First-principles data

| compound | symmetry | method | result |
|---|---|---|---|
| Cu4O3 | I4_1/amd | a test of r2SCAN+rVV10's magnetic order (no splitting calculated) | HSE06 mean altermagnetic band splitting 0.000 eV |
| SrMg(BF4)F3 | P21/m | r2SCAN+rVV10 | volume 11.5 Å3/atom |
| Sr2ReTcO6 | I4/m | r2SCAN | computed direct band gap 0.92 eV |
| Ru2VGe | Fm-3m | r2SCAN | maximum local moment m_max 1.04 μB; net magnetization 0.22 T; absolute DOS spin polarization at EF 98 %; energy of the lowest non-ferromagnetic order relative to the ferromagnetic state 4 meV per magnetic atom |